Computed values

an O_3≡Si• defect near the SiO2/Si(001) interface (model 2) (2.6 Å into the amorphous SiO2 from interface 1, total charge 0, reaction: Si• + H2S → Si-SH + H) was studied in HSE (remark: one path at one site in one model; the bonds that change differ from those named; the released atom ends up bonded, not free; an end point may not be fully relaxed; not checked against measurements), where its EFS − E(DB⁰) − E(H2S, gas) equals -0.06 eV.
N on P's site next to P on In's site in zinc-blende InP (F-43m) (charge 0, C3v symmetry, atom: the defect's N, with 3 In as neighbours) was studied in r²SCAN (remark: further local modes may be missing), where its maximum eigenvalue of the atom's 3×3 on-site Hessian block (all other atoms frozen) equals 16.9 eV/Å², its second-largest eigenvalue of the single-atom Hessian (all other atoms frozen) equals 16.8 eV/Å² and its on-site force constant along the softest direction (all other atoms fixed) equals 1.78 eV/Å².
diffusion of O along the Mo(110)–Ru(0001) coincidence boundary (matched at 15:16 surface cells, rotated by 24.7°, Ru strained by 3% and 0.9%) was studied in GGA-PBEsol (remark: the same calculation in r2SCAN missed its lab check; an idealized interface), where its O interstitial migration barrier along [-111] equals 0.87 eV and its O interstitial migration barrier along [1-12] equals 0.87 eV.
Within RPBE//r²SCAN+rVV10, the etch step (*O)SiF3 + H(g) → *O• + SiHF3(g) (H• breaking the last Si-O back bond, from the Si side; once the site has reacted with 1 HF) on α-quartz SiO2(0001) at a coverage of 9.7 F nm⁻² (1.44 nm² cell) (remark: not checked against measurements) is found to have a ΔE_ads prior to reaction (< 0 when bound) of 0.03 eV, an energy of reaction for infinitely separated reactants and products of 0.99 eV, a reaction energy before product desorption (relative to isolated reactants) of 1.17 eV and an E_des of the gaseous product of -0.18 eV.
the Si-doped Σ13 (431)[-111] symmetric tilt GB in fcc Cu (1.02 solute atoms per nm²) was studied in r²SCAN (remark: this method missed its lab check), where its solute segregation energy from its most stable site in bulk Cu to the most favourable segregation site (negative for exothermic segregation) equals -0.36 eV.
The reaction O-AlMe(OiPr)* + H2O → O-Al(OH)(OiPr)* + CH4 (co-reactant's ligand exchange; following O-H* + AlMe2(OiPr) → O-AlMe(OiPr)* + CH4; the grafted Al is bonded to one O and one OH of the surface) on hydroxylated monoclinic HfO2(-111), with 2.3 terminal OH and 2.3 bridging OH per nm² (1.31 nm² cell) was studied in transition-state theory on HSE06-D3(BJ)//r²SCAN+rVV10 (remark: r2SCAN+rVV10 missed its lab check on barriers; a higher saddle may lie on the way; the barrier may be largely the molecule's release from another site), where its log10 of the reaction rate per free site in s⁻¹ from the gas at 1 Torr and 300 °C equals -2.8, its log10 of the reaction rate per free site in s⁻¹ from the gas at 1 Torr and 400 °C equals -2.2, its log₁₀ of the first-order rate constant for reaction from the adsorbed state, in s⁻¹, at 100 °C equals -10.6, its log₁₀ of the first-order rate constant for reaction from the adsorbed state, in s⁻¹, at 200 °C equals -5.7, its log₁₀ of the first-order rate constant for reaction from the adsorbed state, in s⁻¹, at 300 °C equals -2.5 and its log₁₀ of the first-order rate constant for reaction from the adsorbed state, in s⁻¹, at 400 °C equals -0.3.
A Cl atom (bonded to Nb, and to Ir of the surface; one of 2 alike) of intact adsorbed NbCl5 on (2×2)-O_fcc/Ir(111) at θ_O = 0.25 (coverage 0.98 per nm²) was studied in r²SCAN ΔSCF on r²SCAN+rVV10 geometries (remark: its lab check passed, but had no case like this; partly dissociated, with a bond stretched by over 18%; at best metastable, as a reacted form is lower; a bond of the surface opens), where its Cl 2p3/2 BE (vs. EF, one-point calibration to experiment) equals 197.74 eV.
V_Si near the SiO2/Si0.5Ge0.5(001) interface (Si0.5Ge0.5 strain-relaxed) (0.8 Å into the Si0.5Ge0.5 from interface 2, at a site bonded to 1 Ge + 2 O + 1 Si, Fermi level at the VBM of Si0.5Ge0.5, against Si) was studied in HISS (remark: one site in one model; includes a wider rearrangement of the stack; not checked against measurements), where its E_f (q = +2) equals 3.40 eV and its E_f (q = +1) equals 3.11 eV.